DFT-HSE06 predicts that Cs4NaSnWO3F9 (space group P2_1/m) has a theoretical E_gap of 5.31 eV.
DFT-r2SCAN gives TaNbC2 (space group I41/amd) a theoretical E_gap of 0.00 eV.
DFT-HSE06 predicts that LiIrAl2 (space group Fm-3m) has a theoretical E_gap of 0.00 eV.
DFT-HSE06 gives GaCl3 (space group P2_1/c) a theoretical E_gap of 5.35 eV.
DFT-HSE06 gives FeCoSi2 (space group P2_1) a theoretical E_gap of 0.00 eV.
DFT-HSE06 gives GeSeF2 (space group Pna2_1) a theoretical E_gap of 4.18 eV.
DFT-HSE06 gives Y2AlCr2F15 (space group R-3) a theoretical E_gap of 5.49 eV.
DFT-r2SCAN predicts that CeGd3O6 (space group Ia-3) has a theoretical E_gap of 0.57 eV.
HSEsol gives K5AgPb3I12 (space group Pm) a theoretical E_gap of 3.31 eV.
DFT-HSE06 gives Be7C2N2 (space group P-4m2) a theoretical E_gap of 2.65 eV.
DFT-r2SCAN gives ScGa2RhO6 (space group P21/m) a theoretical E_gap of 1.81 eV.
DFT-r2SCAN gives La4Ni13 (space group R-3m) a theoretical E_gap of 0.00 eV.
DFT-HSE06 predicts that CsTaF6 (space group R-3) has a theoretical E_gap of 8.61 eV.
r2SCAN+D4 gives V2O5 (space group P321) a theoretical E_gap of 2.26 eV. When V2O5 (Pmmn) is measured, the band gap is 2.23 eV.
DFT-HSE06 gives MgPH (space group P4_2/mbc) a theoretical E_gap of 3.05 eV.
DFT-HSE06 gives TaNbO5 (space group Pmc2_1) a theoretical E_gap of 3.18 eV.
DFT-HSE06 predicts that ZnScAlO4 (space group R3m) has a theoretical E_gap of 5.10 eV.
GW (G0W0@r2SCAN) gives SiAsS (space group Pnna) (start: r²SCAN) a theoretical E_gap of 3.43 eV.
DFT-HSE06 gives NiPtP4 (space group P21/c) a theoretical E_gap of 0.27 eV.
DFT-HSE06 gives Nb2O5 (space group C2/c) a theoretical E_gap of 3.62 eV. Experimentally, Nb2O5 (U3O8 type) has a band gap of 3.3 eV.
an optimally tuned hybrid with spin-orbit coupling predicts that BaBe2O3 (space group Cmcm) has a theoretical E_gap of 8.08 eV.
r2SCAN0 gives Sr16AgZr7O32 (space group P-1) a theoretical E_gap of 1.92 eV.
HSEsol predicts that CaHf2SiO7 (space group Cmcm) has a theoretical E_gap of 5.91 eV.
DFT-HSE06 predicts that Ba9Zr8TeO27 (space group Cm) has a theoretical E_gap of 2.59 eV.